Computed values

formula, symmetry, theory, lowest zone-centre optic mode frequency (negative when imaginary) [cm^-1]
tetragonal AgCu2TiW, I4mm, PET-OMat-S (machine-learned potential), 84.61
monoclinic Bi2SbScTe6, Cm, PET-MAD-S 1.6+D3(BJ) (machine-learned potential), 36.20